According to r2SCAN, Ti<sub>4</sub>GeN<sub>2</sub> [Cmcm] has a field gradient Vzz (Ge) of -1.28 ×10²¹ V/m², a field gradient's asymmetry (Ge) of 0.98, a quadrupole coupling size (Ge) of 6.06 MHz, a highest NQR line (Ge) of 0.928 MHz, a field gradient Vzz (N) of -1.15 ×10²¹ V/m² and a field gradient's asymmetry (N) of 0.71.
At the r2SCAN level, K<sub>2</sub>SiTe<sub>3</sub>O<sub>12</sub> [R-3m] shows a field gradient Vzz (Te) of -16.3 ×10²¹ V/m² and a field gradient's asymmetry (Te) of 0.12.
According to r2SCAN+rVV10, C<sub>18</sub>H<sub>11</sub>ClN<sub>3</sub>O<sub>4</sub>Re [P-1] has a field gradient Vzz (Re) of 16.3 ×10²¹ V/m², a field gradient's asymmetry (Re) of 0.65, a quadrupole coupling size (Re) of 764 MHz, a highest NQR line (Re) of 214 MHz, a field gradient Vzz (Cl) of 11.0 ×10²¹ V/m² and a field gradient's asymmetry (Cl) of 0.40.
At the r2SCAN level, SnAuPdLa [P6<sub>3</sub>mc] shows a field gradient Vzz (La) of -2.15 ×10²¹ V/m², a field gradient's asymmetry (La) of 0.00, a quadrupole coupling size (La) of 10.7 MHz, a highest NQR line (La) of 2.30 MHz, a field gradient Vzz (Pd) of 2.49 ×10²¹ V/m² and a field gradient's asymmetry (Pd) of 0.00.